Relaxed structures from a DFT study of an O vacancy near the interface of Al2O3 on In0.5Ga0.5As(110)

They can include metastable forms and reference structures, such as a clean host or a free molecule. Learned potentials proposed many of the starting structures, and made any amorphous part.

A periodic cell (Al60As54Ga30H4In24O89), relaxed in r2SCAN:
261
Lattice="11.849 0 0 0 12.4576 0 0.4713 -0.3127 30.4117" pbc="T T T"
As 1.751 4.117 0.118
As 1.721 8.225 0.14
As 1.778 0.036 0.222
As 7.364 8.27 0.162
As 7.835 4.12 0.471
Ga 3.164 6.178 0.462
Ga 9.118 1.851 0.626
Ga 3.087 2.152 0.617
Ga 8.987 6.56 0.634
Ga 8.965 10.033 0.668
Ga 2.826 10.316 0.698
As 7.717 12.263 0.73
H 8.523 12.297 2.017
In 0.317 4.101 2.302
In 0.325 8.215 2.369
In 0.296 12.375 2.399
As 10.491 6.166 2.527
In 6.107 8.217 2.469
As 10.546 2.019 2.583
As 4.528 2.113 2.608
In 6.161 4.163 2.598
As 4.49 6.167 2.573
As 4.452 10.262 2.553
As 10.519 10.268 2.555
In 5.896 12.391 2.713
Ga 9.077 2.006 4.625
As 1.739 4.118 4.551
As 7.757 4.106 4.647
Ga 3.166 6.161 4.637
Ga 9.11 6.195 4.619
As 1.774 8.219 4.574
As 7.708 8.247 4.561
Ga 3.115 10.305 4.638
Ga 9.086 10.313 4.605
As 1.777 12.399 4.585
As 7.683 12.39 4.647
Ga 3.107 2.054 4.655
In 0.183 -0.053 6.668
In 6.095 -0.049 6.745
As 4.491 2.029 6.719
As 10.426 2.013 6.698
In 0.168 4.097 6.654
In 6.11 4.096 6.712
As 4.507 6.167 6.703
As 10.429 6.177 6.707
In 6.115 8.24 6.661
In 0.174 8.251 6.651
As 4.51 10.318 6.676
As 10.427 10.331 6.677
As 1.754 8.256 8.741
Ga 3.13 10.326 8.733
Ga 9.058 10.336 8.748
As 1.765 -0.052 8.758
As 7.692 -0.046 8.812
Ga 3.117 2.035 8.799
Ga 9.062 2.024 8.782
As 1.746 4.103 8.758
As 7.698 4.096 8.796
Ga 3.117 6.178 8.751
Ga 9.062 6.176 8.789
As 7.702 8.251 8.751
In 12.014 -0.047 10.844
As 4.493 6.17 10.797
In 6.093 8.238 10.827
In 12.012 8.264 10.838
As 4.518 10.327 10.766
As 10.397 10.337 10.818
In 6.076 -0.029 10.891
As 4.47 2.031 10.888
As 10.407 2.03 10.863
In 0.172 4.093 10.87
In 6.088 4.095 10.877
As 10.419 6.173 10.875
Ga 3.19 10.33 12.834
Ga 8.947 10.36 12.834
As 1.785 -0.081 12.912
Ga 9.014 2.042 12.935
As 1.796 4.098 12.94
Ga 3.141 6.18 12.854
As 7.646 8.236 12.934
As 1.789 8.266 12.89
As 7.623 -0.003 12.994
Ga 3.142 2.008 13.004
As 7.639 4.12 12.994
Ga 9.034 6.182 12.95
As 4.605 10.406 14.844
In 11.873 -0.105 14.855
As 10.482 2.063 14.933
In 11.988 8.349 14.94
As 10.288 10.298 14.851
In 12.071 4.113 15.032
As 4.394 6.172 14.971
As 10.469 6.19 14.995
In 6.023 8.223 15.018
In 6.008 4.087 15.09
As 4.463 1.995 15.154
In 6.264 0.003 15.294
Ga 2.622 6.466 16.685
Ga 3.074 10.361 16.728
As 1.603 -0.087 16.923
Ga 8.946 10.284 16.927
Ga 2.799 2.024 17.025
As 7.92 3.88 16.953
Ga 9.051 6.054 17.011
As 7.591 8.084 17.143
As 1.436 8.528 17.145
Ga 9.547 1.855 17.226
As 1.506 4.261 17.329
As 7.836 0.009 17.43
H 4.064 10.545 17.953
H 7.163 3.975 18.259
O 3.58 6.615 18.326
O 10.327 9.977 18.306
O 10.796 2.781 18.432
O 3.374 1.427 18.904
O 9.992 5.535 18.855
O 10.39 0.445 19.13
O 4.989 4.023 19.149
Al 11.329 4.392 19.09
Al 2.067 0.115 19.3
Al 10.953 11.325 19.254
Al 3.797 5.251 19.389
Al 3.829 7.817 19.59
Al 7.029 8.429 19.579
O 5.129 9 19.55
Al 9.731 9.079 19.737
O 8.034 9.86 19.667
O 0.765 11.16 19.75
O 8.755 7.638 19.854
Al 11.111 1.798 19.973
Al 3.99 2.651 20.009
O 6.234 11.546 20.052
O 3.156 11.245 20.238
O 1.05 1.342 20.265
O 2.795 4.068 20.259
Al 9.001 6.007 20.253
Al 4.815 10.591 20.293
Al 6.241 3.988 20.418
O 2.268 8.331 20.385
O 5.874 2.273 20.499
O 7.343 5.371 20.491
O 0.732 5.66 20.479
O 4.512 6.465 20.512
Al 1.843 10.075 20.566
O 10.886 3.573 20.725
O 11.271 8.513 20.693
Al 6.252 0.633 20.794
O 10.041 10.695 20.803
Al 8.074 11.182 20.751
Al 0.756 7.352 20.956
O 7.99 0.503 21.118
O 6.693 7.941 21.347
Al 1.731 4.609 21.565
Al 5.925 6.325 21.585
O 3.455 2.076 21.666
O 10.628 1.208 21.753
Al 1.756 1.758 21.808
O 9.804 5.902 21.892
O 5.521 4.507 21.963
Al 11.134 9.89 22.027
O 5.141 0.341 22.079
O 4.928 10.154 22.068
Al 8.948 1.413 22.221
O 1.15 9.935 22.194
Al 10.199 4.171 22.253
O 7.72 10.468 22.381
O 8.652 3.162 22.53
Al 6.409 9.239 22.498
O 1.111 3.199 22.551
O 2.703 5.417 22.788
O 0.532 7.026 22.768
O 1.308 0.49 22.996
Al 4.715 1.915 22.968
Al 11.35 0.391 23.145
O 5.196 6.677 23.137
Al 10.572 7.063 23.112
O 10.383 8.802 23.241
O 10.964 11.188 23.348
Al 4.721 11.534 23.255
Al 4.518 5.023 23.485
O 8.896 0.44 23.706
O 6.362 1.939 23.804
O 11.095 4.336 23.765
Al 1.929 9.636 23.761
Al 7.399 3.357 23.936
Al 1.982 6.589 23.913
O 2.868 8.157 23.872
Al 7.933 11.363 23.931
O 4.198 3.356 24.012
O 6.038 8.849 24.149
O 4.044 0.711 24.207
O 3.189 10.86 24.166
O 6.232 11.687 24.199
Al 0.426 2.974 24.343
Al 4.523 7.68 24.416
Al 2.283 0.539 24.487
O 11.092 1.544 24.474
O 6.533 4.739 24.503
Al 10.658 9.969 24.648
O 10.026 6.551 24.708
O 0.654 9.652 24.949
O 2.014 2.205 24.993
O 3.772 6.005 24.982
O 8.809 10.273 24.989
Al 5.96 0.695 25.229
Al 9.355 1.368 25.227
O 8.589 2.98 25.189
Al 11.298 5.353 25.311
O 0.991 6.365 25.392
Al 3.662 2.756 25.561
Al 6.539 8.632 25.83
O 7.689 0.564 25.923
O 12.107 3.839 25.901
O 7.439 7.133 25.856
O 1.932 -0.25 26.003
Al 3.283 11.056 26.023
Al 6.768 5.481 26.071
O 4.829 8.232 26.147
O 4.905 11.497 26.349
O 5.02 1.827 26.37
Al 9.145 6.713 26.354
O 10.718 10.199 26.43
Al 3.86 5.574 26.72
O 3.039 3.951 26.753
Al 0.627 9.903 26.802
Al 8.946 10.04 26.827
Al 8.706 3.299 26.95
O 8.293 5.008 26.869
O 10.65 5.868 26.925
O 2.503 9.721 26.864
O 9.829 1.788 26.963
O 7.115 9.852 26.96
O 5.472 5.27 27.15
Al 1.179 6.769 27.166
Al 1.367 3.652 27.285
O 9.34 8.245 27.329
O 2.937 6.95 27.436
Al 3.73 8.579 27.54
O 12.177 8.256 27.623
Al 7.9 0.511 27.669
Al 5.757 10.751 27.718
Al 1.62 0.326 27.77
O 0.845 1.978 27.795
O 12.268 11.455 27.949
O 9.05 11.596 27.879
Al 4.871 1.094 28.036
O 7.601 2.336 28.027
O 3.288 0.497 28.09
O 0.932 5.222 28.06
O 6.303 -0.075 28.284
Al 10.98 2.18 28.298
Al 11.026 5.093 28.486
O 4.716 9.622 28.525
Al 10.638 8.193 28.57
Al 10.655 11.536 28.737
O 10.613 0.826 29.413
O 5.143 2.21 29.399
Al 6.65 3.031 29.355
O 10.592 6.569 29.439
O 10.504 9.822 29.393
H 4.752 5.82 29.757

A periodic cell (Al60As54Ga30H4In24O89), relaxed in HSE06:
261
Lattice="11.849 0 0 0 12.4576 0 0.4713 -0.3127 30.4117" pbc="T T T"
As 1.665 4.116 0.141
As 1.618 8.221 0.198
As 7.364 8.287 0.172
As 1.61 12.425 0.328
As 7.839 4.193 0.437
Ga 3.092 6.182 0.488
Ga 9.1 1.94 0.573
Ga 8.94 6.498 0.605
Ga 8.946 10.056 0.701
Ga 2.712 10.29 0.844
As 7.768 12.308 0.845
Ga 2.75 2.08 0.893
H 8.615 12.334 2.098
In 0.223 4.123 2.335
In 0.27 8.209 2.44
In 6.117 4.168 2.492
As 10.438 6.192 2.539
In 6.069 8.207 2.459
In 0.169 12.355 2.513
As 10.487 2.029 2.6
As 4.47 2.107 2.631
As 4.443 6.165 2.578
As 4.412 10.246 2.617
As 10.452 10.237 2.63
In 5.847 12.385 2.693
Ga 9.005 1.997 4.622
As 1.685 4.099 4.564
As 7.66 4.082 4.609
Ga 9.034 6.163 4.613
As 1.736 8.201 4.617
As 7.628 8.218 4.583
Ga 8.992 10.289 4.643
As 1.726 12.379 4.639
Ga 3.063 2.036 4.692
Ga 3.121 6.134 4.65
Ga 3.071 10.288 4.702
As 7.602 12.377 4.663
As 10.364 1.979 6.704
In 0.106 4.061 6.654
In 6.058 4.059 6.695
As 4.456 6.124 6.723
As 10.365 6.137 6.703
In 0.104 8.213 6.658
In 6.048 8.201 6.683
As 4.461 10.286 6.744
As 10.364 10.296 6.702
In 0.116 12.369 6.699
As 4.44 1.996 6.754
In 6.038 12.377 6.766
As 1.687 8.204 8.746
Ga 3.044 1.984 8.811
Ga 9.006 1.972 8.79
As 7.638 4.043 8.787
As 1.67 4.052 8.769
Ga 3.051 6.124 8.758
Ga 9.002 6.125 8.782
As 7.638 8.201 8.771
Ga 3.063 10.276 8.791
Ga 8.996 10.286 8.767
As 1.692 12.353 8.794
As 7.629 12.362 8.837
In 6.018 4.019 10.848
As 4.446 6.107 10.796
In 6.034 8.181 10.844
In 11.946 8.202 10.826
As 4.454 10.262 10.843
As 10.336 10.275 10.842
In 6.008 -0.094 10.902
As 4.406 1.963 10.889
As 10.347 1.955 10.885
In 11.95 4.027 10.876
As 10.358 6.109 10.869
In 11.957 12.341 10.881
Ga 3.092 6.111 12.845
Ga 8.879 10.3 12.848
Ga 8.949 1.94 12.95
As 1.738 4.033 12.937
Ga 8.931 6.076 12.906
As 1.729 8.189 12.871
Ga 3.139 10.252 12.933
As 1.738 12.303 12.95
As 7.522 -0.092 13.031
Ga 3.084 1.94 12.998
As 7.557 4.014 12.966
As 7.584 8.162 12.952
In 11.822 8.184 14.8
As 10.254 10.236 14.845
As 10.463 1.966 14.929
As 10.338 6.052 14.938
In 11.872 12.263 14.92
In 12.015 4.04 15.018
As 4.345 6.104 14.966
As 4.509 10.265 15.027
As 4.437 1.93 15.132
In 5.96 4.03 15.069
In 6.005 8.133 15.06
In 6.186 -0.089 15.351
Ga 2.553 6.35 16.667
Ga 2.789 9.937 16.758
As 7.864 3.854 16.925
Ga 8.958 10.259 16.939
Ga 2.82 1.944 17.009
Ga 8.979 6.038 17
As 1.688 12.213 16.962
As 1.082 8.217 17.075
Ga 9.478 1.832 17.181
As 7.571 8.08 17.196
As 1.465 4.151 17.309
As 7.819 -0.033 17.444
H 7.108 3.886 18.232
H 3.528 9.491 18.206
O 3.565 6.679 18.255
O 10.37 9.99 18.307
O 10.693 2.773 18.397
O 9.943 5.536 18.816
O 3.43 1.474 18.895
Al 11.263 4.371 18.977
O 10.483 0.443 19.072
O 5.025 4.126 19.119
Al 11.037 11.333 19.229
Al 2.139 0.145 19.303
Al 3.861 5.388 19.383
Al 3.872 8.021 19.386
O 5.271 9.119 19.648
Al 7.07 8.491 19.657
O 8.091 9.908 19.71
Al 9.771 9.129 19.751
O 0.841 11.198 19.782
Al 11.161 1.812 19.91
Al 4.054 2.751 19.947
O 8.794 7.691 19.865
O 6.32 11.62 20.12
O 1.123 1.393 20.227
O 2.839 4.167 20.191
Al 9.02 6.059 20.239
O 3.271 11.287 20.247
O 2.315 8.408 20.333
O 5.971 2.355 20.435
Al 6.264 4.079 20.395
O 0.761 5.783 20.432
O 4.591 6.653 20.405
O 7.371 5.432 20.521
Al 4.931 10.657 20.456
Al 1.945 10.132 20.572
O 10.977 3.616 20.658
O 11.301 8.573 20.705
Al 6.351 0.731 20.807
O 10.102 10.757 20.795
Al 8.133 11.237 20.781
Al 0.826 7.449 20.919
O 8.074 0.553 21.181
Al 1.715 4.697 21.442
O 6.773 7.991 21.443
O 3.588 2.198 21.628
Al 5.916 6.413 21.573
O 10.705 1.225 21.679
Al 1.9 1.845 21.73
O 9.867 5.966 21.849
O 5.436 4.602 21.886
Al 11.203 9.955 22.003
O 5.259 0.439 22.106
Al 10.284 4.241 22.171
O 1.215 9.997 22.182
O 5.047 10.235 22.22
Al 9.066 1.449 22.253
O 1.196 3.266 22.444
O 7.782 10.544 22.432
O 8.78 3.199 22.501
Al 6.518 9.268 22.62
O 2.627 5.504 22.714
O 0.577 7.147 22.736
O 1.518 0.521 22.874
Al 11.59 0.422 22.962
Al 4.816 2.032 22.969
Al 10.642 7.177 23.033
O 5.151 6.686 23.134
O 10.425 8.914 23.231
Al 4.322 5.101 23.328
O 11.057 11.291 23.303
Al 4.835 11.666 23.336
O 11.18 4.415 23.671
O 8.999 0.554 23.816
O 6.443 2.066 23.836
Al 1.967 9.729 23.759
Al 1.953 6.674 23.926
O 2.882 8.246 23.875
Al 8.012 11.476 23.938
Al 7.6 3.395 23.955
O 4.275 3.479 24.023
O 4.156 0.791 24.18
Al 0.602 3.103 24.214
O 6.185 8.738 24.245
O 3.192 10.993 24.165
O 11.393 1.618 24.252
O 6.348 11.844 24.306
Al 2.398 0.577 24.445
Al 4.518 7.697 24.417
O 6.894 4.795 24.586
O 10.096 6.689 24.635
Al 10.716 10.098 24.628
O 2.11 2.272 24.867
O 3.589 6.07 24.899
O 0.687 9.758 24.94
O 8.869 10.394 24.988
Al 9.865 1.551 25.078
O 8.831 2.967 25.14
Al 5.964 0.883 25.268
Al 11.214 5.323 25.271
O 0.877 6.426 25.385
Al 3.655 2.877 25.561
O 12.13 3.857 25.8
O 1.998 -0.127 26.005
Al 6.545 8.452 25.97
Al 3.257 11.09 26.034
O 7.507 6.941 26.134
O 4.797 8.187 26.144
Al 9.261 6.965 26.195
O 7.463 0.958 26.287
Al 6.792 5.242 26.252
O 4.89 1.863 26.367
O 10.746 10.313 26.407
O 4.877 11.425 26.351
Al 3.736 5.655 26.635
O 2.942 4.039 26.723
O 10.036 1.635 26.81
Al 8.376 2.527 26.835
O 10.18 5.575 26.782
Al 0.621 9.96 26.809
Al 8.963 10.095 26.799
O 2.479 9.747 26.853
O 5.331 5.465 27.043
O 7.116 9.801 26.954
Al 1.125 6.828 27.143
Al 1.275 3.708 27.27
O 7.51 3.994 27.341
O 9.422 8.353 27.265
O 2.847 6.99 27.42
Al 3.684 8.575 27.519
O 12.12 8.294 27.596
Al 5.687 10.671 27.714
Al 1.644 0.401 27.766
O 0.847 2.024 27.773
O 0.718 5.296 27.938
O 0.459 11.499 27.943
O 9.019 11.517 27.935
Al 7.755 0.283 27.954
Al 4.854 1.179 28.094
O 3.279 0.547 28.23
Al 10.95 2.179 28.273
O 6.141 -0.21 28.418
Al 10.824 5.022 28.395
O 8.112 1.889 28.53
O 4.7 9.518 28.524
Al 10.627 8.238 28.617
Al 10.685 11.563 28.745
Al 6.95 3.236 28.945
O 5.431 2.471 29.067
O 10.487 6.559 29.313
O 10.648 0.824 29.415
O 10.531 9.853 29.429
H 4.64 5.893 29.749

A periodic cell (Al60As54Ga30H4In24O89), relaxed in HSE06:
261
Lattice="11.849 0 0 0 12.4576 0 0.4713 -0.3127 30.4117" pbc="T T T"
As 1.666 4.14 0.151
As 1.636 8.236 0.19
As 7.385 8.266 0.172
As 1.65 12.452 0.302
As 7.847 4.151 0.407
Ga 3.111 6.202 0.49
Ga 9.106 1.915 0.621
Ga 8.945 6.464 0.618
Ga 8.964 10.037 0.711
Ga 2.749 10.305 0.808
As 7.768 12.293 0.817
Ga 2.778 2.11 0.874
H 8.591 12.308 2.091
In 0.244 4.141 2.357
In 0.291 8.225 2.439
In 6.145 4.177 2.484
As 10.458 6.206 2.545
In 6.09 8.219 2.459
In 0.191 12.372 2.488
As 10.51 2.042 2.615
As 4.489 2.127 2.622
As 4.467 6.176 2.576
As 4.434 10.264 2.593
As 10.474 10.254 2.629
In 5.865 12.405 2.688
Ga 9.024 2.025 4.634
As 1.712 4.126 4.573
As 7.682 4.113 4.607
Ga 9.057 6.194 4.621
As 1.758 8.225 4.614
As 7.652 8.249 4.58
Ga 9.017 10.322 4.646
As 1.748 12.405 4.615
Ga 3.087 2.062 4.69
Ga 3.148 6.161 4.653
Ga 3.093 10.313 4.679
As 7.621 12.407 4.658
In 0.143 -0.045 6.686
As 10.389 2.021 6.705
In 0.132 4.103 6.665
In 6.083 4.101 6.698
As 4.482 6.167 6.725
As 10.39 6.178 6.709
In 6.076 8.242 6.682
In 0.131 8.252 6.665
As 4.487 10.326 6.714
As 10.392 10.338 6.7
In 6.063 -0.04 6.766
As 4.466 2.037 6.75
As 1.722 -0.048 8.776
As 7.658 -0.042 8.831
Ga 3.079 2.039 8.817
Ga 9.032 2.028 8.792
As 1.703 4.106 8.772
As 7.661 4.098 8.791
Ga 3.079 6.18 8.765
Ga 9.029 6.178 8.794
As 1.712 8.258 8.754
As 7.666 8.253 8.769
Ga 3.091 10.329 8.758
Ga 9.025 10.339 8.77
As 4.467 6.172 10.809
In 6.061 8.241 10.842
In 11.979 8.264 10.847
As 4.488 10.329 10.79
As 10.37 10.337 10.838
In 6.042 -0.028 10.903
In 11.982 -0.047 10.863
As 4.441 2.032 10.9
As 10.38 2.03 10.876
In 6.053 4.095 10.867
In 11.986 4.095 10.882
As 10.39 6.174 10.879
Ga 8.916 10.36 12.849
As 1.751 -0.081 12.931
Ga 8.982 2.036 12.94
As 1.764 4.1 12.948
Ga 3.112 6.183 12.864
Ga 8.997 6.176 12.945
As 1.755 8.266 12.896
Ga 3.162 10.331 12.859
As 7.584 -0.007 13.01
Ga 3.111 2.007 13.011
As 7.603 4.114 12.983
As 7.612 8.235 12.951
In 11.85 -0.106 14.879
As 10.46 2.061 14.937
In 11.944 8.329 14.926
As 10.268 10.298 14.863
As 4.58 10.396 14.877
In 12.04 4.116 15.031
As 4.374 6.173 14.982
As 10.427 6.182 14.989
In 6.003 8.222 15.041
In 5.986 4.093 15.076
As 4.45 2.001 15.151
In 6.234 0 15.309
Ga 2.604 6.46 16.701
Ga 3.016 10.298 16.736
As 1.617 -0.093 16.922
As 7.881 3.888 16.943
Ga 8.933 10.286 16.941
Ga 2.797 2.03 17.022
Ga 9.004 6.065 17.003
As 1.363 8.486 17.138
Ga 9.508 1.853 17.214
As 7.564 8.099 17.178
As 1.476 4.254 17.328
As 7.814 0.009 17.442
H 3.959 10.389 18.008
H 7.109 3.988 18.239
O 3.576 6.641 18.341
O 10.325 9.972 18.31
O 10.74 2.776 18.429
O 3.389 1.449 18.899
O 9.947 5.53 18.852
Al 11.28 4.382 19.041
O 10.446 0.438 19.091
O 4.979 4.06 19.152
Al 10.981 11.318 19.236
Al 2.092 0.131 19.291
Al 3.79 5.284 19.412
Al 3.853 7.85 19.589
Al 7.03 8.442 19.633
O 5.154 9.028 19.611
Al 9.73 9.091 19.746
O 8.041 9.866 19.704
O 0.795 11.165 19.738
Al 11.14 1.792 19.948
O 8.751 7.651 19.882
Al 4.008 2.679 19.994
O 6.26 11.559 20.088
O 2.78 4.083 20.241
O 1.088 1.353 20.263
Al 8.994 6.019 20.264
O 3.195 11.274 20.27
O 5.921 2.296 20.442
Al 6.228 4.014 20.417
O 2.293 8.368 20.367
Al 4.849 10.611 20.373
O 7.34 5.378 20.546
O 0.735 5.721 20.455
O 4.522 6.499 20.526
Al 1.882 10.105 20.558
O 10.934 3.594 20.706
O 11.275 8.526 20.695
Al 6.305 0.669 20.778
O 10.061 10.713 20.792
Al 8.09 11.191 20.782
Al 0.788 7.398 20.937
O 8.033 0.515 21.129
O 6.693 7.944 21.409
Al 1.666 4.62 21.503
Al 5.926 6.323 21.617
O 10.66 1.205 21.706
O 3.523 2.126 21.668
Al 1.829 1.778 21.792
O 5.445 4.508 21.939
O 9.829 5.921 21.883
Al 11.164 9.921 22.001
O 5.23 0.4 22.093
O 4.975 10.188 22.148
Al 9.002 1.411 22.236
Al 10.23 4.187 22.227
O 1.174 9.949 22.171
O 7.745 10.479 22.415
O 1.129 3.199 22.518
O 8.732 3.153 22.571
Al 6.448 9.245 22.572
O 2.616 5.436 22.742
O 0.563 7.085 22.75
O 1.392 0.493 22.958
Al 4.79 1.967 22.982
Al 10.625 7.128 23.043
Al 11.447 0.406 23.066
O 5.173 6.606 23.178
O 10.408 8.857 23.218
O 11.019 11.226 23.312
Al 4.76 11.613 23.282
Al 4.315 5.033 23.358
O 8.934 0.445 23.721
O 11.124 4.364 23.726
Al 1.947 9.662 23.738
O 6.441 1.99 23.851
Al 1.954 6.616 23.941
O 2.879 8.184 23.861
Al 7.567 3.342 24.045
O 4.257 3.408 24.039
Al 7.963 11.384 23.956
O 3.171 10.918 24.148
O 4.08 0.741 24.163
O 6.134 8.73 24.206
O 6.272 11.725 24.227
Al 0.472 2.976 24.297
O 11.174 1.547 24.377
Al 4.515 7.65 24.425
Al 2.337 0.528 24.479
O 6.872 4.764 24.638
Al 10.707 10.028 24.622
O 10.121 6.675 24.665
O 2.055 2.208 24.948
O 3.593 6.022 24.923
O 0.683 9.683 24.933
O 8.859 10.288 24.981
Al 6.069 0.753 25.236
Al 9.51 1.321 25.223
O 8.773 2.943 25.279
Al 11.232 5.3 25.283
O 0.894 6.382 25.41
Al 3.68 2.76 25.564
O 12.11 3.823 25.852
Al 6.551 8.494 25.922
O 2.021 -0.206 26.044
O 7.752 0.54 25.975
Al 3.286 11.019 26.002
O 7.518 6.991 26.085
O 4.819 8.158 26.145
Al 9.269 6.964 26.205
O 5.033 1.798 26.322
Al 6.809 5.313 26.272
O 4.898 11.381 26.325
O 10.762 10.29 26.396
O 2.997 3.964 26.73
Al 3.762 5.599 26.651
O 10.165 5.529 26.783
O 2.501 9.692 26.847
Al 0.641 9.93 26.796
Al 8.984 10.079 26.806
O 10.11 1.629 26.873
O 7.141 9.798 26.951
Al 8.896 3.053 27.066
O 5.351 5.434 27.091
Al 1.162 6.799 27.162
Al 1.328 3.663 27.257
O 9.445 8.331 27.294
O 2.883 6.95 27.441
O 7.687 4.297 27.463
Al 3.727 8.552 27.532
O 12.14 8.26 27.599
Al 7.894 0.346 27.74
Al 5.738 10.701 27.701
Al 1.723 0.339 27.816
O 0.927 1.991 27.83
O 0.735 5.248 27.945
O 9.084 11.506 27.947
O 0.49 11.458 27.965
Al 4.946 1.198 28.065
O 3.369 0.567 28.21
O 6.266 -0.138 28.283
O 8.048 2.003 28.271
Al 11.059 2.061 28.303
Al 10.844 5.031 28.396
O 4.735 9.547 28.512
Al 10.657 8.217 28.631
Al 10.721 11.518 28.771
Al 6.941 3.316 28.863
O 5.433 2.544 29.017
O 10.517 6.537 29.322
O 10.681 0.777 29.462
O 10.566 9.82 29.455
H 4.658 5.898 29.751
